First-principles data

LaY2S3 [Immm] was studied in revTPSS (remark: doubtful: it includes the strain energy of another functional's geometry), where its energy of mixing from LaS and YS in the Fm-3m structure equals 14.77 meV/atom.